Computed values

We ran r²SCAN+rVV10 on adsorption system of C2H2 on hydroxylated Al2O3(0001) (α phase), 15.3 bridging OH nm^-2 (molecular adsorption, coverage 0.73 nm⁻²) and found that its ΔE_vac on adsorption is 0.02 eV. We ran HSE06-D3(BJ)//r²SCAN+rVV10 on the etch reaction ZrF4(s) + H2(g) → ZrHF3(g) + HF(g) of ZrF4 (bulk) (space group C2/c) (remark: only r2SCAN+rVV10 has a lab check's verdict) and found that its overall reaction energy per atom removed is 4.35 eV. We ran a mean-field microkinetic model on RPBE//rev-vdW-DF2 (worse than guessing on published processes) on thermal ALD of Ir on Ir(111) from Ir(CH2CHCHCH2)Cp, then HCOOH (doses: 10 Pa for 2 s then 100 Pa for 10 s, with 5 s purges) (remark: this model missed its lab check; the model has no sink for the precursor's carbon, so any that stays limits growth; no growth of Ir; that may be false, as this functional puts deposition too far uphill) and found that its net growth per cycle (GPC) of Ir at 100 °C is 0.00 atoms/nm², its net growth per cycle (GPC) of Ir at 200 °C is 0.00 atoms/nm², its net growth per cycle (GPC) of Ir at 300 °C is 0.00 atoms/nm² and its net growth per cycle (GPC) of Ir at 400 °C is 0.00 atoms/nm². When tetragonal (P42/nmc) Hf0.5Zr0.5O2 with Ga on 18.8% of the cation sites and compensating vacancies on 4.69% of the O sites (stress-free, one quasi-random Hf13Zr13Ga6O61 cell) is calculated with DFT-PBEsol (remark: not checked against measurements; the tetragonal cell is distorted, and is tetragonal only on average), the smallest pseudocubic lattice constant is 5.027 Å, the intermediate pseudocubic lattice parameter is 5.071 Å and the max(a_pc, b_pc, c_pc) is 5.163 Å. When Rh(211) with adsorbed CH2CHCHCH2 is calculated with detailed balance with unit sticking on optB88-vdW//rev-vdW-DF2 (remark: the same calculation in rev-vdW-DF2 missed its lab check on binding energies), the log10 k_des (s⁻¹) at 200 °C is -11.6, the log10 k_des (s⁻¹) at 300 °C is -6.5 and the log10 k_des (s⁻¹) at 400 °C is -3.0. We ran transition-state theory on optB88-vdW//r²SCAN+rVV10 on tricarbonyl(1,3-cyclohexadiene)ruthenium adsorbed on a full inhibitor layer of butanal (bound by butanal → C4H7O* + ½ H2; 5.6 per nm²) on clean TiN(100) (cell footprint 1.78 nm², gas pressure set to 10 Pa) (remark: not checked against measurements; its electronic state is in doubt; with estimated vibrations) and found that its base-10 logarithm of the equilibrium fractional coverage of the intact adsorbate at 250 °C, without reactions is -6.9. We ran r²SCAN-D4//ωB97X-D3(BJ) on the gas-phase dissociative ionization e⁻ + BMeBr2 → BMeBr⁺ + Br + 2 e⁻ (remark: not checked against measurements) and found that its thermochemical threshold at 0 K is 11.02 eV. When an adlayer of SiCl on Si-terminated MnP-type RhSi(011) (axes b < a < c) (1.58 nm² cell) is calculated with optB88-vdW//rev-vdW-DF2 (remark: not checked against measurements), the coverage-dependent average formation energy per adsorbate, θ = 0.6 nm⁻², relative to SiH4, HCl and H2 in the gas phase is -1.52 eV, the coverage-dependent average formation energy per adsorbate, θ = 2.5 nm⁻², relative to SiH4, HCl and H2 in the gas phase is -1.81 eV, the coverage-dependent average formation energy per adsorbate, θ = 5.1 nm⁻², relative to SiH4, HCl and H2 in the gas phase is -1.79 eV, the coverage-dependent average formation energy per adsorbate, θ = 6.3 nm⁻², relative to SiH4, HCl and H2 in the gas phase is -1.65 eV, the coverage-dependent average formation energy per adsorbate, θ = 7.6 nm⁻², relative to SiH4, HCl and H2 in the gas phase is -1.58 eV and the coverage-dependent average formation energy per adsorbate, θ = 10.1 nm⁻², relative to SiH4, HCl and H2 in the gas phase is -1.25 eV. We ran transition-state theory on r²SCAN+rVV10 on the reaction O-H* + Ru(tmm)(CO)3 → O-Ru(CO)3(tmm·H)* (Ru(tmm)(CO)3 = tricarbonyl(trimethylenemethane)ruthenium) at a full inhibitor layer of bis(dimethylamino)dimethylsilane (bound by SiMe2(NMe2)2 + H* → SiC4H12N* + C2H7N; 3.1 per nm²) on a-Ta2O5 (4.7 OH/nm²) (cell footprint 1.27 nm², gas pressure set to 10 Pa) (remark: not checked against measurements; an upper limit; from a constrained structure, not a true saddle; one patch of a glass that a learned potential made; the final products' energy is unknown; the slab has a lower form; the true top may be higher; with estimated vibrations) and found that its log10 of the site-normalized net reaction rate in s⁻¹ at 150 °C, with competing channels neglected is -25.9, its log10 of the site-normalized net reaction rate in s⁻¹ at 250 °C, with competing channels neglected is -21.1 and its log10 of the site-normalized net reaction rate in s⁻¹ at 350 °C, with competing channels neglected is -17.8. We ran ωB97X-D3(BJ) on gaseous Ir(acac)(C4H6)⁻ (doublet, anion of: (acetylacetonato)(butadiene)iridium) and found that its Ir partial atomic charge (Hirshfeld) is 0.23 e, its Hirshfeld charge on the 2,4-pentanedionato ligand is -0.89 e, its Hirshfeld charge on the butadiene ligand is -0.34 e, its net Hirshfeld spin population at the Ir site is 0.01, its Hirshfeld spin population on the acetylacetonato ligand is 0.97 and its Hirshfeld spin population on the butadiene ligand is 0.01. When a phosphorus dopant on an oxygen site (P_{O}) in wurtzite BeO (space group P6_3mc, No. 186) (q = -1, w/o free-carrier scattering, directional avg.) is calculated with HSE06 (partly with r²SCAN force constants) + T-matrix and Boltzmann transport (remark: the same calculation in r2SCAN missed its lab check on dopants that give free carriers; the defect's scattering is probably a little low; the change in the bonds probably reaches beyond the atoms calculated), the defect concentration giving Δκ_L/κ_L,0 = −10% at 300 K is 7.2e+18 cm⁻³ and the defect concentration giving Δκ_L/κ_L,0 = −50% at 300 K is 9e+19 cm⁻³. We ran DFT-PBEsol on Sc solute at the Σ9(114)[1-10] STGB in bcc Mo (solute coverage of one atom per 0.84 nm²) (remark: the same calculation in r2SCAN missed its lab check) and found that its minimum segregation energy over all sites, relative to a substitutional site in bulk Mo (negative if bound) is -1.26 eV.